- HfZrO4 in Pc, C on O's site next to Sc on Hf's site, polar orthorhombic phase, Hf and Zr in alternate (001) planes, charge +1, on the O site with 2 Hf at 2.04 to 2.13 Å and 1 Zr at 2.17 Å, atom: Sc with 6 O at 2.10 to 2.18 Å and 1 C at 2.24 Å, part of the defect: HSE06 ΔSCF on r2SCAN geometries (remark: such values missed their lab check, which had only other elements; the ground state's spin is unsure) core-level Sc 2p binding-energy shift (relative to Sc on Hf's site at charge -1) -0.75 eV
- amorphous indium-gallium oxide (1:1 In:Ga), In atom (neighbours O at 2.08, 2.10, 2.13 and 2.23 Å; H at 1.89 Å; nearest metal In at 3.15 Å; 1.89 Å from the defect) at an O vacancy holding one H (charge 0; as H on metal; the missing O was bonded to 2 In and 1 Ga; nearest metals Ga at 2.0 Å, In at 2.0 Å, In at 2.1 Å, In at 3.7 Å and Ga at 3.7 Å): r²SCAN (remark: a learned potential made the glass; it may ionize in a larger cell; this form is never the stable one in HSE06) net s spin on the atom (in its PAW sphere) -0.003 electrons, net p spin on the atom (in its PAW sphere) 0.008 electrons, net d spin on the atom (in its PAW sphere) 0.007 electrons
- five-coordinate site of GaF<sub>3</sub>(01-12), ligand transfer F* + SiCl4 → Cl* + SiFCl3, which hands Cl to a top Ga atom (originally bonded to 5 F; already with 1 Cl in place of as many F), 2.01 nm² cell: ωB97M-V//r2SCAN+rVV10 (remark: not checked against measurements) adsorption energy before reaction (negative if bound) -0.59 eV
- hydrogen-terminated Si(111) surface, reaction SnH4(g) + H* → SnH3* + H2(g) (exchange with a surface group; the molecule's Sn atom gives one of its own H atoms to the leaving group, and takes the surface's) at a surface Si atom, 1.15 nm² cell: rev-vdW-DF2//r2SCAN+rVV10 (remark: not checked against measurements) adsorption energy before reaction (negative if bound) -0.17 eV, reaction energy (from the separated reactants to the separated products) -0.55 eV, reaction energy (from the separated reactants to the adsorbed products, before desorption) -0.55 eV, desorption energy of the gaseous product 0.00 eV
- AbA/BcB/CaC/AbA/BcB/AbA-stacked 6-layer WSe<sub>2</sub>, sites lettered from the bottom, anions in capitals: rev-vdW-DF2 (remark: not checked against measurements) valence band maximum relative to the vacuum above -5.075 eV, conduction band minimum relative to the vacuum above -4.096 eV
- 4H-SiC, Cl<sub>C</sub>–Mg<sub>Si</sub>, 4H polytype, charge 0, C1 symmetry, local vibrational mode: the only one, mostly of atoms other than the defect's Mg: RPBE at r2SCAN's lattice (remark: may lie within the host's longitudinal optical band) harmonic wavenumber 959 cm-1
- reaction Ru(CH2CHCH2)2(cod)* → Ru(CH2CHCH2)(CH2CHCH)(cod)* + H* on Ru(0001) precovered with 7.5 NH per nm², 1.59 nm² cell, cod: 1,5-cyclooctadiene: r2SCAN+rVV10//rev-vdW-DF2 (remark: the same calculation in rev-vdW-DF2 missed its lab check on clean surfaces' barriers; the layer has a lower arrangement that the search missed; it binds differently on the clean surface) energy of the transition state less that on the clean surface, both relative to the gas 0.62 eV
- TaSi<sub>2</sub> in P6<sub>2</sub>22, freestanding NW (wire axis ∥ [2-1-10], D = 0.59 nm), 9 atoms per repeat, as Ta3Si6, 300 K, current along the wire: r²SCAN (remark: not checked against measurements; partly reconstructed from the ideal cut; very sensitive to the Fermi level) ballistic conductance (Fermi level shifted by -0.2 eV) 2.67 G₀, ballistic conductance (Fermi level shifted by -0.1 eV) 1.72 G₀, ballistic conductance (Fermi level shifted by +0.1 eV) 1.00 G₀, ballistic conductance (Fermi level shifted by +0.2 eV) 1.05 G₀
- amorphous SiO<sub>2</sub> with a surface OH density of 4.1 nm⁻², etch step (*O)Si(OH)3 + H2O(g) + NH3(g) → *OH + NH3(g) + Si(OH)4(g) (H2O breaking the last Si-O back bond, with NH3 as the proton's relay; once the site has reacted with 2 H2O), at the Si that starts bonded to O at 1.60, O at 1.61, O at 1.63 and O at 1.64 Å, whose 1.63 Å bond breaks, 1.45 nm² cell: HSE06-D3(BJ)//r2SCAN+rVV10 (remark: r2SCAN+rVV10 missed its lab check on barriers; a higher saddle may lie on the way; one patch of a glass that a learned potential made; one site of one small amorphous model; the reference surface relaxed to a lower form; the surface is metastable, as it has a lower form) activation barrier (from the adsorbed state) 1.33 eV, transition-state energy (relative to the separated reactants) -0.13 eV, reverse barrier (from an intermediate) 1.06 eV, overall barrier (largest rise from any state to a later one, desorption included) 2.39 eV
- corundum (Al<sub>2</sub>O<sub>3</sub>), Mg<sub>Al</sub>–Y<sub>Al</sub>, in its lowest form at each charge: r²SCAN (remark: not checked against measurements) relaxation volume (charge -1, Fermi level at the valence band top) 18.1 Å³, relaxation volume (charge -1, Fermi level at the conduction band bottom) 10.2 Å³, slope of the formation energy with tensile biaxial strain in the (001) plane (charge -1, Fermi level at the valence band top) -620 meV/%, slope of the formation energy with tensile strain under uniaxial stress along [100] (charge -1, Fermi level at the valence band top, minimum over orientations) -234 meV/%, slope of the formation energy with tensile strain under uniaxial stress along [100] (charge -1, Fermi level at the valence band top, maximum over orientations) -204 meV/%
- post-reaction complex for the gas-phase ligand metathesis WCl<sub>5</sub> + Ga(CH<sub>3</sub>)<sub>3</sub> → W(CH<sub>3</sub>)Cl<sub>4</sub> + Ga(CH<sub>3</sub>)<sub>2</sub>Cl, doublet: ωB97X-D3(BJ) entropy at 298 K and 1 bar relative to the separated reactants -169.2 J/(mol K), Cl-Ga distance (additional bond between the two reactants) 2.42 Å, Cl-Ga Mayer bond order (additional bond between the two reactants) 0.42, total Hirshfeld charge on the first reactant's atoms -0.05 e, net spin population on the first reactant's atoms 0.95
- V adatom on Al(111): r2SCAN+rVV10 distance to the nearest Al atom (at the easiest hop's saddle) 2.59 Å, height above the clean surface's outermost atom (at the easiest hop's saddle) 1.96 Å, magnitude of its Hirshfeld spin moment (at the easiest hop's saddle) 3.58 μB